First-principles data

[r2SCAN+rVV10] (2×1) Si0.5Ge0.5(100) with one hydrogen atom chemisorbed on each atom of the surface dimers, etch step (*Si)Ge(OH)3 + H2O(g) → *SiH + Ge(OH)4(g) (H2O breaking the last Ge-Si back bond; once the site has reacted with 2 H2O), at the Ge that starts bonded to O at 1.78, O at 1.79, O at 1.80 and Si at 2.39 Å, whose 2.39 Å bond breaks, 1.22 nm² cell (remark: one random arrangement of the alloy): Si-H distance at the transition state (a bond that the reaction forms) = 2.10 Å, oxygen–hydrogen separation in the transition state for the bond that breaks = 1.05 Å, germanium–silicon separation in the transition state for the bond that breaks = 3.47 Å, lower bound on the wavenumber of the unstable (imaginary) mode at the TS = 221 1/cm